First-principles data

With r2SCAN+rVV10, we obtain for the etch step *OH + *OH → *O + H2O(g) (H2O forming from OH and a neighbouring OH; once the site has reacted with 2 HF) on clean rutile-type GeO2(110) (in-plane cell area of 1.07 nm²) (remark: sensitive to the slab's thickness) a difference in outward supercell dipole between the transition state and the starting surface (TS minus surface) of -0.16 e Å, a slab HOMO energy vs. vacuum after reaction, with any gas-phase product removed of -8.78 eV, a lowest unoccupied energy level of the slab relative to vacuum after the reaction step and removal of any gaseous product of -6.55 eV and an outward surface dipole change per cell from before to after the step, with any gas-phase product removed of -0.40 e Å.
With HSE06 ΔSCF on r2SCAN geometries, we obtain for the yttrium–vacancy complex (Y_Al–V_N) in 2H-aluminum nitride (charge +1, atom: Y with 4 N at 2.15 to 2.85 Å, part of the defect) (remark: such values missed their lab check, which had only other elements) an Y 3d BE shift referenced to the yttrium-on-aluminum defect with charge 0 of 0.90 eV.
Calculations on O2* → 2 O* over MeCp-covered Rh(211) at a MeCp density of 1.7 nm⁻² (A = 1.78 nm²) with harmonic transition-state theory on rev-vdW-DF2 (remark: this method missed its lab check on clean surfaces' barriers; the layer has a lower arrangement that the search missed; counts from the reactant's rearranged layer; the top may be too high, as its layer is in a higher form than the reactant's; any barrier to entering the layer is left out) yield a log10 of the reactive uptake coefficient at 300 °C, excluding site blocking by the layer of 0.0.
With PBEsol + Landauer transport, we obtain for Sn substituted for Ti at the (131) twin boundary in TiSi2 (C54 structure) (1.37 solute atoms per square nanometre, a-axis shortest, c-axis longest) (remark: the same calculation in r2SCAN missed its lab check on pure metals' clean boundaries; may not be converged) a change in specific resistance relative to the clean grain boundary of 0.070 fΩ m², a resistance-area product of 1.99 fΩ m², an average reflection probability R of 55.4 % and a conductance per area from the Landauer formula of 0.2781 ×10¹⁵ S/m².
With hybrid DFT (HSE06), we obtain for an N dangling bond (backed by two Si) with added OH near the interface of Si4O5N2 on Si(001) (at a depth of 4.5 Å in amorphous Si4O5N2 from interface 2) (remark: one site in one model; the site was built around H, so may be tight; a lower structure may be missing; not checked against measurements) an OH binding energy (positive = bound) vs. the free radical, charge state 0 before and after of 2.83 eV, an energy released on binding a free OH radical, EF at the VBM of Si of 2.48 eV, a binding energy of OH relative to the free radical (positive = bound), Fermi energy at the Si gap centre of 1.92 eV and an energy to remove the bound OH as a free radical, with EF at the CBM of Si of 1.36 eV.
Calculations on Re on Al's site in α-Al2O3 [R-3c] (charge -1, spin 1/2, about C1 symmetry, nucleus: Al with 6 O at 1.81 to 1.98 Å, 3.47 Å from the atom with the most spin) with hybrid DFT (HSE06) (remark: the isotropic part lacks core polarization) yield a ²⁷Al principal hyperfine constant Aii (smallest in magnitude) of 10.3 MHz, a ²⁷Al principal hyperfine constant Aii (middle in magnitude) of 10.6 MHz and a largest-magnitude principal value of the ²⁷Al hyperfine tensor of 13.3 MHz.
Calculations on AlN (wurtzite), Zn content 16.7% and Zr content 16.7% of cation sites ((0001) layer under equibiaxial strain of 0%, one Al32Zn8Zr8N48 special quasi-random cell, domain-wall-free polarity inversion through the h-BN-like layered structure) with r2SCAN+rVV10 (remark: not checked against measurements) yield a barrier height for polarization switching of 313.2 meV per formula unit, a relative energy of the reversed state (initial state = 0, dopants not redistributed) of -8.1 meV per formula unit and a spontaneous polarisation along c, taken as half the switched charge of 119.0 μC cm⁻².
With PBEsol at r2SCAN's lattice, we obtain for the tungsten–hydrogen complex (W_Hf–H_i) in HfZrO4 (HZO) [Pc] (polar orthorhombic phase, Hf and Zr in alternate (001) planes, charge -1, C1 symmetry, local vibrational mode: the highest of 3, mainly a stretch of W-H) a vibrational frequency in the harmonic approximation of 1842 cm-1.
With ωB97M-V//r2SCAN+rVV10, we obtain for the reaction H(g) + SiH3* → SiH2* + H2(g) (abstraction by a radical) at a surface C atom on diamond(001) (2×1), H-covered apart from the site (neighbouring C site occupied by H, cell area 1.01 nm²) (remark: r2SCAN+rVV10 missed its lab check on barriers; no saddle was found) an Ea,overall incl. desorption (largest energy increase from any state to a later one) of 0.06 eV.
With DFT (PBEsol), we obtain for strontium and silicon co-doped zinc blende GaN, 8.33 at.% Sr and 8.33 at.% Si on the cation sublattice (fully relaxed Ga40Sr4Si4N48 supercell, one special quasi-random structure) (remark: not checked against measurements) a ΔE vs. wurtzite (B4) of -5.0 meV per formula unit.
Calculations on a Ga atom (neighbours O at 1.80, 1.83, 1.84 and 1.99 Å; nearest metal In at 2.89 Å; 2.34 Å from the defect) at an O vacancy (charge +2; the missing O was bonded to 2 In and 1 Ga; nearest metals Ga at 2.3 Å, In at 2.5 Å, In at 2.6 Å, Zn at 2.9 Å and In at 3.1 Å) in amorphous In-Ga-Zn-O (In:Ga:Zn = 3:2:1) with HSE06 on r2SCAN geometries (remark: such values missed their lab check; a learned potential made the glass) yield a ⁷¹Ga C_Q of 30.9 MHz and an EFG tensor asymmetry of 0.36.
With r2SCAN ΔSCF on r2SCAN+rVV10 geometries, we obtain for an F atom (bonded to In of the surface) of the adsorbed product of the step WF6 → WF5* + F* on bare InP(110) (coverage 0.68 per nm²) (remark: not checked against measurements; the product may have lower forms) a ΔBE(F 1s) vs. F bonded to W in WF6(g) of -5.94 eV, a F 1s BE shift, initial-state part (reference: F bonded to W in gas-phase WF6) of -4.02 eV and a final-state term of ΔBE(F 1s) vs. gas-phase WF6 (reference F bonded to W) of -1.92 eV.
With r2SCAN on r2SCAN+rVV10 geometries, we obtain for an N atom (in a molecule with no bond to the surface; bonded to 2 C and Si; one of 2 alike) of intact adsorbed SiMe2(NMe2)2 on Ru(0001), with a full layer of H in fcc hollows (coverage 0.99 per nm²) (remark: at best metastable, as a reacted form is lower; the hole is probably overscreened in this small cell) a Bader charge of N with the core hole (hole charge included) of -1.31 e and a Bader electrons gained by the adsorbate upon core-hole creation (overestimates the charge transfer) of 0.27.
With HSE06 on r2SCAN geometries, we obtain for a Zn atom (neighbours O at 1.93, 1.95 and 2.06 Å; H at 1.61 Å; nearest metal Zn at 2.58 Å; 1.61 Å from the defect) at an O vacancy holding two H (charge 0; as two H on metals; the missing O was bonded to 2 Ga and 1 Zn; nearest metals Ga at 1.7 Å, Ga at 2.9 Å, Ga at 3.1 Å, Zn at 3.6 Å and Ga at 3.7 Å) in amorphous Ga-Zn oxide (Ga:Zn = 1:1) (remark: such values missed their lab check; a learned potential made the glass; includes a lasting rearrangement of the glass) a C_Q(⁶⁷Zn) of 21.8 MHz and an EFG tensor asymmetry of 0.43.
Calculations on Au5 supported on trimethylsilylated α-cristobalite SiO2(101) with OSiMe3 and OH surface densities of 2.4 and 2.4 nm⁻², respectively (best structure from the search, no reaction with the substrate) with DFT (PBEsol) (remark: the same calculation in r2SCAN+rVV10 missed its lab check; may include a change of the surface itself; an atom lies within the surface) yield a cluster binding energy per atom vs. separated adatoms on the surface (positive = bound) of 1.68 eV, a reaction energy for cluster(N) → cluster(N−1) + isolated adatom, all adsorbed of 1.54 eV, an energy per atom relative to the bulk metal of 1.62 eV, a mean adsorption energy per atom relative to free atoms (positive = exothermic) of 2.11 eV and a fragmentation energy into adsorbed clusters of 3 and 2 atoms of 0.95 eV.
With TASK, we obtain for oxygen vacancy (V_O) close to the interface between amorphous SiO2 and amorphous InGaZnO4 (model 2) (at a depth of 1.7 Å in amorphous SiO2 from interface 1) (remark: one site in one model; one charge is only metastable; includes a wider rearrangement of the stack; the same calculation in HSE06 missed its lab check) a 0/-1 trap level above the valence band edge of amorphous InGaZnO4 of 3.51 eV.